DFT results

Within rev-vdW-DF2//r2SCAN+rVV10, the reaction N-H* + Hf(NMe2)4 → N-Hf(NMe2)3* + HNMe2 (Hf(NMe2)4 = tetrakis(dimethylamido)hafnium) at a full inhibitor layer of (3-aminopropyl)triethoxysilane (bound by APTES → SiC9H22NO3* + H*; 1.7 per nm²) on amorphous Si3N4 with surface densities of 4.3 NH2 and 4.3 NH per nm² (1.16 nm² cell) (remark: not checked against measurements; its edge-sharing tetrahedra may be unusually reactive; one patch of a glass that a learned potential made; the reference layer relaxed to a lower form; the slab has a lower form) is found to have a ΔE_rxn (separated reactants → adsorbed products) of -0.95 eV.
The reaction AlH3(NMe3) → AlH3* + NMe3* (AlH3(NMe3) = trihydrido(trimethylamine)aluminium) at a full inhibitor layer of butanethiol (bound by BuSH → C4H9S* + ½ H2; 6.1 per nm²) on clean (111) surface of copper (1.48 nm² cell) was studied in optB88-vdW//r2SCAN+rVV10 (remark: not checked against measurements; includes a rearrangement of the surface; other bonds change too; the inhibitors move aside, over an unknown barrier), where its ΔE_rxn (separated reactants → adsorbed products) equals -0.34 eV.
The reaction [C7H5O2]* + HfCl4 → Cl* + [C7H5O2]HfCl3 at a full inhibitor layer of benzoic acid (bound by PhCOOH + OH* → C7H5O2* + H2O; 3.4 per nm²) on a-SiO2 with a surface OH coverage of 4.1 per nm² (1.45 nm² cell) was studied in rev-vdW-DF2//r2SCAN+rVV10 (remark: not checked against measurements; one patch of a glass that a learned potential made; the slab has a lower form), where its ΔE_rxn (separated reactants → adsorbed products) equals -0.29 eV and its reaction energy between isolated reactants and isolated products equals 0.28 eV.
Within optB88-vdW//r2SCAN+rVV10, the reaction MoCl5 → MoCl4* + Cl* at a full inhibitor layer of imidazole (bound by imidazole → C3H3N2* + ½ H2; 3.9 per nm²) on clean TiN(100) (1.78 nm² cell) (remark: not checked against measurements; other bonds change too) is found to have a ΔE_rxn (separated reactants → adsorbed products) of -2.12 eV.
The reaction HfCl4 → HfCl3* + Cl* at a full inhibitor layer of 1,2-ethanedithiol (bound by ethanedithiol + OH* → C2H5S2* + H2O; 3.3 per nm²), less one molecule per cell, on amorphous HfO2 with 6.7 OH per nm² (1.19 nm² cell) was studied in r2SCAN+rVV10 (remark: not checked against measurements; one patch of a glass that a learned potential made; the inhibitors move aside, over an unknown barrier), where its ΔE_rxn (separated reactants → adsorbed products) equals -1.39 eV.
The reaction [C4H7O]* + Mo(cht)(CO)3 → [C4H7O]Mo(cht)(CO)2* + CO (Mo(cht)(CO)3 = tricarbonyl(cycloheptatriene)molybdenum) at a full inhibitor layer of butanal (bound by butanal → C4H7O* + ½ H2; 4.0 per nm²) on clean (110) surface of tungsten (1.48 nm² cell) was studied in rev-vdW-DF2//r2SCAN+rVV10 (remark: not checked against measurements), where its ΔE_rxn (separated reactants → adsorbed products) equals 1.48 eV.
Within HSE06-D3(BJ)//r2SCAN+rVV10, the reaction Ru(C6H6)(chd·H)* + H2 → RuH(C6H6)* + chd·H2 on amorphous WO3 with 4.1 OH per nm² (a model of tungsten's native oxide), carrying the product of O-H* + Ru(C6H6)(chd) → O-Ru(C6H6)(chd·H)* (1.46 nm² cell) (remark: not checked against measurements; one patch of a glass that a learned potential made) is found to have a reaction energy between isolated reactants and isolated products of -0.12 eV.
The reaction Ru(tmm)(CO)3 → Ru(tmm)(CO)2* + CO* (Ru(tmm)(CO)3 = tricarbonyl(trimethylenemethane)ruthenium) at a full inhibitor layer of 1-hexene (bound by BuCHCH2 → C6H11* + ½ H2; 4.4 per nm²), less one molecule per cell, on clean (0001) surface of ruthenium (1.57 nm² cell) was studied in rev-vdW-DF2//r2SCAN+rVV10 (remark: not checked against measurements; other bonds change too; the inhibitors move aside, over an unknown barrier), where its ΔE_rxn (separated reactants → adsorbed products) equals -1.48 eV.
The reaction O-H* + MoO2Cl2 → O-MoO2Cl* + HCl at a full inhibitor layer of pyridine (bound by pyridine → C5H4N* + H*; 2.0 per nm²) on amorphous MoO3 with 4.1 OH per nm² (a model of molybdenum's native oxide) (1.46 nm² cell) was studied in rev-vdW-DF2//r2SCAN+rVV10 (remark: not checked against measurements; one patch of a glass that a learned potential made), where its ΔE_rxn (separated reactants → adsorbed products) equals -0.91 eV.
The reaction Si-H* + RuCp2 → Si-Ru(C5H5)* + CpH (RuCp2 = bis(cyclopentadienyl)ruthenium) on Si(110), with one H on each top Si atom (1.25 nm² cell) was studied in r2SCAN+rVV10 (remark: not checked against measurements; the gaseous product is hardly bound there), where its ΔE_rxn (separated reactants → adsorbed products) equals 1.65 eV.
Within optB88-vdW//r2SCAN+rVV10, the reaction SiH2Cl2 → SiH2Cl* + Cl* (with one of the surface's OH pulled off it and onto the Si, so that the unit has no bond to the surface) on a-Al2O3 with a surface OH coverage of 7.2 per nm² (1.11 nm² cell) (remark: not checked against measurements; a product has no bond to the surface, and might desorb; one patch of a glass that a learned potential made; other bonds change too; the slab has a lower form) is found to have a ΔE_rxn (separated reactants → adsorbed products) of -0.88 eV.